Simulation summary

## Tl2TiO3 (space group Pnma)
SevenNet-l3i5 (machine-learned potential) results
V/N: 20.9 Å³/atom

## MgZnC2N4 (space group I212121)
DFT (r2SCAN) results
V/N: 13.4 Å³/atom

## MgHg4Te5 (space group R3m)
DFT-PBEsol results
V/N: 34.3 Å³/atom

## ScTe3 (space group Cmcm)
r2SCAN+D3(BJ) results
V/N: 27.9 Å³/atom

## MnIr3 (space group P63/mmc)
DFT (r2SCAN) results
remark: not the ground state
V/N: 13.9 Å³/atom

## Y7Ni2Se2 (space group Imm2)
HISS results
V/N: 24.9 Å³/atom

## LaNb2Al4 (space group I4/mmm)
DFT-PBEsol results
V/N: 18.9 Å³/atom

## MgCo2B2 (space group I4/mmm)
SevenNet-l3i5 (machine-learned potential) results
V/N: 10.5 Å³/atom

## Sr2SnI6 (space group C2/m)
rVV10 results
V/N: 44.0 Å³/atom

## Y4BiP3S4 (space group I-42m)
hybrid DFT (HSE06) results
V/N: 20.6 Å³/atom

## CaO3 (space group Aea2)
MACE-MPA-0 (machine-learned potential) results
V/N: 12.5 Å³/atom

## Mn2VCo6Ge3 (space group Immm)
SevenNet-0 (machine-learned potential) results
V/N: 11.9 Å³/atom

## Ba4MnCuSi6 (space group Fmm2)
hybrid DFT (HSE06) results
remark: not the ground state
V/N: 26.1 Å³/atom

## Ta5Mn4Rh (space group P4/mmm)
DFT (r2SCAN) results
V/N: 14.5 Å³/atom

## Lu2SiGeO7 (space group Cm)
DFT-PBEsol results
V/N: 13.1 Å³/atom

## Ag9Cu (space group P4/mmm)
MACE-MPA-0 (machine-learned potential) results
V/N: 17.4 Å³/atom